formula	space group	system	functional	remark	calculated minimum direct energy gap [eV]	harmonic average of the effective mass of holes over crystal directions [m_e]
C4H2N10O7	Pc, no. 7	at 1.5 GPa	HSE06+D3(BJ)	doubtful: the cell isn't fully relaxed	3.491	2.760